With r2SCAN meta-GGA, we obtain for a (110) slab of MgZrPd2 (approximately 9 Å thick) (remark: doubtful) a DOS near EF (about ±0.2 eV) of 0.672 states/eV per atom.
Calculations on TiGa2(001) surface (I41/amd) (18.1 Å slab) with vdW-DF-cx yield a DOS near EF (about ±0.2 eV) of 0.405 states/eV per atom.